* a-Te-Sb-Ge-Se (25 at.% Sb, 12 at.% Ge and 12 at.% Se, balance Te): r²SCAN+rVV10 (remark: a learned potential made the glass) density 5.658 g/cm³, Young's modulus 22.4 GPa, mean coordination 2.69, mean bond length 2.792 Å, formation energy -0.0211 eV/atom
* a-Se-Sb-Te-S (29 at.% Sb, 23 at.% Te and 18 at.% S, balance Se): r²SCAN+rVV10 (remark: a learned potential made the glass) density 5.072 g/cm³, Young's modulus 21.0 GPa, mean bond length 2.637 Å, formation energy -0.0926 eV/atom
* amorphous Hf86Si14 oxide: r²SCAN+rVV10 (remark: a learned potential made the glass) density 8.420 g/cm³, Young's modulus 134 GPa, mean coordination of the cations 6.01, mean bond length 2.059 Å, formation energy -3.61 eV/atom
* a-Si-Al-Zr-O (cation ratio Si:Al:Zr = 75:17:8): DFT (r2SCAN) (remark: a learned potential made the glass) static dielectric constant 5.04
* a-Hf-La-Ti-O (cation ratio Hf:La:Ti = 74:14:12): r²SCAN+rVV10 (remark: a learned potential made the glass) density 8.394 g/cm³, Young's modulus 130 GPa, mean coordination of the cations 6.41, mean bond length 2.150 Å, formation energy -3.70 eV/atom
* a-Ta-Hf-Ge-W-O (cation ratio Ta:Hf:Ge:W = 37:35:22:6): DFT (r2SCAN) (remark: a learned potential made the glass) static dielectric constant 13.9
* amorphous Si61Al39 oxynitride with 26% N: DFT (r2SCAN) (remark: a learned potential made the glass) static dielectric constant 6.95
* a-Te-As-Se (36 at.% As and 25 at.% Se, balance Te): DFT (r2SCAN) (remark: a learned potential made the glass) static dielectric constant 18.7